r2SCAN run on BaPt₂O₆ (space group P3̄1m), (0001)-oriented surface, half a layer of Ba termination above 3 O finished: tensile surface stress averaged over directions = -0.4 N/m
r2SCAN run on Sc₆InS₃ (space group P2₁/m), (102̄)-oriented surface, S termination above Sc finished: tensile surface stress averaged over directions = 1.3 N/m